DFT results

DFT-r2SCAN predicts that In_Si–H complex near the SiO2/Si(001) interface (model 3) (at a depth of 3.4 Å in the Si from interface 1) (remark: one site in one model; not checked against measurements) has a H binding energy for a Fermi level at the top of the Si valence band, measured from interstitial H lying 8.3 Å into the Si (positive means bound) of 1.18 eV, a binding energy EB (reference: H interstitial 8.3 Å into the Si, EF = (EC + EV)/2 in Si, positive means bound) of 1.18 eV and a H binding energy referenced to an interstitial site 8.3 Å inside the Si (Fermi energy at the CBM of Si, positive if favorable) of 0.74 eV.